First-principles data

crystal; method; mean carrier speed at the Fermi energy [10⁵ m/s]; direction-averaged ω_p [eV]; bulk resistivity × MFP, directional mean [10⁻¹⁶ Ω m²]
beta-CuPd; DFT-PBE; 3.776; 5.983; 8.813